{"compound": "SiC", "space_group": "P63mc, no. 186", "system": "C-site P at an a-type TED, 4H, Burgers vector b = 1/3⟨11-20⟩, dislocation line ∥ [0001], (1-100) glide plane, most stable core found, one defect every 10.1 Å along the dislocation", "method": "DFT-r2SCAN", "distance between P and its closest neighboring atom at the core, charge 0 [Å]": 2.22, "Löwdin charge on P at the dislocation core in charge state 0 [e]": -0.05, "m_Hirshfeld(P) at the dislocation core, q = 0 [μB]": 0.06, "distance r from the core center, most stable site, charge state 0 [Å]": 0.7, "excess Voronoi volume, in the undecorated dislocation core, of the lowest-energy site for defect charge 0 [%]": 35.0}